First-principles data

Sn4Si3GeO16 in No. 71 by DFT-PBEsol → mean Si–neighbor distance (6 nearest neighbors) 1.831 Å